{"compound": "monoclinic K2CoF2Br2", "space_group": "C2/m", "system": "(001) biaxial strain, ε∥ = +2%, ε⊥ = 0", "method": "r2SCAN meta-GGA", "largest local magnetic moment (spin contribution) [μB]": 2.564, "mean biaxial stress (tension positive) [GPa]": 1.172}